Computed values

compound & symmetry & case & functional & work function Φ [eV] \\
\hline
TiCoGe2 & P4/nmm & (100) surface, 9.2 Å film & optPBE-vdW & 4.59 \\
HfMoSb4 (hafnium molybdenum antimonide) & Cm, #8 & (010) face, 9.0 Å thick film & rMGGAC & 4.45 \\
TiTe (titanium telluride) & Pnma, #62 & (010) face, 11.0 Å thick film & HSE06 & 4.06 \\
TaNb2Co9 intermetallic & R-3m, #166 & (0001) face, 18.5 Å thick film & LDA & 4.79 \\